r²SCAN+SOC gives hole carriers in Al1 O4 Sb1 in Cmmm, No. 65 a 600 K Seebeck coefficient when doped to 1e+18 carriers per cubic centimeter of 626 μV K⁻¹, a 600 K Seebeck coefficient when doped to 1e+19 carriers per cubic centimeter of 429 μV K⁻¹, a 600 K Seebeck coefficient when doped to 1e+20 carriers per cubic centimeter of 237 μV K⁻¹ and a 600 K Seebeck coefficient when doped to 1e+21 carriers per cubic centimeter of 88 μV K⁻¹. r²SCAN+SOC predicts that conduction electrons in kuksite (Pb₃Zn₃(TeO₆)(PO₄)₂) has a 600 K Seebeck coefficient when doped to 1e+18 carriers per cubic centimeter of -511 μV K⁻¹, a 600 K Seebeck coefficient when doped to 1e+19 carriers per cubic centimeter of -315 μV K⁻¹, a 600 K Seebeck coefficient when doped to 1e+20 carriers per cubic centimeter of -137 μV K⁻¹ and a 600 K Seebeck coefficient when doped to 1e+21 carriers per cubic centimeter of -31 μV K⁻¹. HSE06+SOC gives holes in CdSnF6 in R-3 a 600 K Seebeck coefficient when doped to 1e+18 carriers per cubic centimeter of 838 μV K⁻¹, a 600 K Seebeck coefficient when doped to 1e+19 carriers per cubic centimeter of 639 μV K⁻¹, a 600 K Seebeck coefficient when doped to 1e+20 carriers per cubic centimeter of 441 μV K⁻¹ and a 600 K Seebeck coefficient when doped to 1e+21 carriers per cubic centimeter of 244 μV K⁻¹. HSE06+SOC predicts that conduction electrons in F6 Ge1 Zr1 in P2/c, No. 13 has a 600 K Seebeck coefficient when doped to 1e+18 carriers per cubic centimeter of -772 μV K⁻¹, a 600 K Seebeck coefficient when doped to 1e+19 carriers per cubic centimeter of -574 μV K⁻¹, a 600 K Seebeck coefficient when doped to 1e+20 carriers per cubic centimeter of -376 μV K⁻¹ and a 600 K Seebeck coefficient when doped to 1e+21 carriers per cubic centimeter of -180 μV K⁻¹. HSE06+SOC predicts that conduction electrons in magnesium tin oxide Mg₂Sn₃O₈ in P6₃mc, No. 186 has a 600 K Seebeck coefficient when doped to 1e+18 carriers per cubic centimeter of -434 μV K⁻¹, a 600 K Seebeck coefficient when doped to 1e+19 carriers per cubic centimeter of -241 μV K⁻¹ and a 600 K Seebeck coefficient when doped to 1e+20 carriers per cubic centimeter of -84 μV K⁻¹. HSE06+SOC predicts that conduction electrons in calcium bismuth oxide Ca₄Bi₂O₉ in P-3c1, No. 165 has a 600 K Seebeck coefficient when doped to 1e+18 carriers per cubic centimeter of -501 μV K⁻¹, a 600 K Seebeck coefficient when doped to 1e+19 carriers per cubic centimeter of -305 μV K⁻¹, a 600 K Seebeck coefficient when doped to 1e+20 carriers per cubic centimeter of -129 μV K⁻¹ and a 600 K Seebeck coefficient when doped to 1e+21 carriers per cubic centimeter of -22 μV K⁻¹. HSE06+SOC predicts that hole carriers in ε-GaSe has a 600 K Seebeck coefficient when doped to 1e+18 carriers per cubic centimeter of 522 μV K⁻¹, a 600 K Seebeck coefficient when doped to 1e+19 carriers per cubic centimeter of 326 μV K⁻¹, a 600 K Seebeck coefficient when doped to 1e+20 carriers per cubic centimeter of 146 μV K⁻¹ and a 600 K Seebeck coefficient when doped to 1e+21 carriers per cubic centimeter of 16 μV K⁻¹. r²SCAN+SOC predicts that conduction electrons in magnesium rhodium gallium boride Mg₂Rh₅GaB₂ in P4/mbm, No. 127 (remark: The undoped crystal's own electrons and holes change the coefficient by 10 μV/K or more up to 10²¹ per cm³ at 300 K, up to 10²¹ at 600 K and up to 10²¹ at 900 K, and the second set's often at heavier doping and lower temperature too. Those values, of which some even have their sign reversed, hang on the overlap, and on giving electrons and holes the same relaxation time. r2SCAN can close a real gap) has a 600 K Seebeck coefficient when doped to 1e+18 carriers per cubic centimeter of 19 μV K⁻¹, a 600 K Seebeck coefficient when doped to 1e+19 carriers per cubic centimeter of 19 μV K⁻¹, a 600 K Seebeck coefficient when doped to 1e+20 carriers per cubic centimeter of 19 μV K⁻¹ and a 600 K Seebeck coefficient when doped to 1e+21 carriers per cubic centimeter of 20 μV K⁻¹. HSE06+SOC gives conduction electrons in LN-type ZnSnO₃ a 600 K Seebeck coefficient when doped to 1e+18 carriers per cubic centimeter of -400 μV K⁻¹, a 600 K Seebeck coefficient when doped to 1e+19 carriers per cubic centimeter of -210 μV K⁻¹ and a 600 K Seebeck coefficient when doped to 1e+20 carriers per cubic centimeter of -68 μV K⁻¹. HSE06+SOC gives conduction electrons in strontium gallium nitride Sr₃Ga₃N₅ in P-1, No. 2 a 600 K Seebeck coefficient when doped to 1e+18 carriers per cubic centimeter of -401 μV K⁻¹, a 600 K Seebeck coefficient when doped to 1e+19 carriers per cubic centimeter of -211 μV K⁻¹ and a 600 K Seebeck coefficient when doped to 1e+20 carriers per cubic centimeter of -70 μV K⁻¹. r²SCAN+SOC gives conduction electrons in calcium indium oxide CaIn₂O₄ in Fd-3m, No. 227 a 600 K Seebeck coefficient when doped to 1e+18 carriers per cubic centimeter of -437 μV K⁻¹, a 600 K Seebeck coefficient when doped to 1e+19 carriers per cubic centimeter of -244 μV K⁻¹ and a 600 K Seebeck coefficient when doped to 1e+20 carriers per cubic centimeter of -87 μV K⁻¹. HSE06+SOC gives holes in Ag2HfF6 in P-62m (remark: The holes are so heavy that they may hop rather than move in bands, which the calculation assumes) a 600 K Seebeck coefficient when doped to 1e+18 carriers per cubic centimeter of 866 μV K⁻¹, a 600 K Seebeck coefficient when doped to 1e+19 carriers per cubic centimeter of 668 μV K⁻¹, a 600 K Seebeck coefficient when doped to 1e+20 carriers per cubic centimeter of 470 μV K⁻¹ and a 600 K Seebeck coefficient when doped to 1e+21 carriers per cubic centimeter of 276 μV K⁻¹. HSE06+SOC predicts that conduction electrons in scheelite-type RbReO₄ has a 600 K Seebeck coefficient when doped to 1e+18 carriers per cubic centimeter of -738 μV K⁻¹, a 600 K Seebeck coefficient when doped to 1e+19 carriers per cubic centimeter of -540 μV K⁻¹, a 600 K Seebeck coefficient when doped to 1e+20 carriers per cubic centimeter of -344 μV K⁻¹ and a 600 K Seebeck coefficient when doped to 1e+21 carriers per cubic centimeter of -166 μV K⁻¹. r²SCAN+SOC gives hole carriers in S1 Se1 Sr2 in R-3m, No. 166 a 600 K Seebeck coefficient when doped to 1e+18 carriers per cubic centimeter of 610 μV K⁻¹, a 600 K Seebeck coefficient when doped to 1e+19 carriers per cubic centimeter of 414 μV K⁻¹, a 600 K Seebeck coefficient when doped to 1e+20 carriers per cubic centimeter of 230 μV K⁻¹ and a 600 K Seebeck coefficient when doped to 1e+21 carriers per cubic centimeter of 95 μV K⁻¹. r²SCAN+SOC gives holes in NiHg4 in Im-3m (remark: The undoped crystal's own electrons and holes change the coefficient by 10 μV/K or more up to 10²¹ per cm³ at 300 K, up to 10²¹ at 600 K and up to 10²¹ at 900 K, and the second set's often at heavier doping and lower temperature too. Those values hang on the overlap, and on giving electrons and holes the same relaxation time) a 600 K Seebeck coefficient when doped to 1e+18 carriers per cubic centimeter of 4 μV K⁻¹, a 600 K Seebeck coefficient when doped to 1e+19 carriers per cubic centimeter of 4 μV K⁻¹, a 600 K Seebeck coefficient when doped to 1e+20 carriers per cubic centimeter of 4 μV K⁻¹ and a 600 K Seebeck coefficient when doped to 1e+21 carriers per cubic centimeter of 2 μV K⁻¹. r²SCAN+SOC gives conduction electrons in iridium selenide Ir₂Se₃ in R-3c, No. 167 (remark: The undoped crystal's own electrons and holes change the coefficient by 10 μV/K or more up to 10¹⁸ per cm³ at 600 K and up to 10²⁰ at 900 K, and the second set's often at heavier doping and lower temperature too. Those values, of which some even have their sign reversed, hang on the gap, and on giving electrons and holes the same relaxation time. r2SCAN usually makes a gap too narrow. HSE06 gives these bands a gap of 1.07 eV) a 600 K Seebeck coefficient when doped to 1e+18 carriers per cubic centimeter of -317 μV K⁻¹, a 600 K Seebeck coefficient when doped to 1e+19 carriers per cubic centimeter of -514 μV K⁻¹, a 600 K Seebeck coefficient when doped to 1e+20 carriers per cubic centimeter of -328 μV K⁻¹ and a 600 K Seebeck coefficient when doped to 1e+21 carriers per cubic centimeter of -160 μV K⁻¹.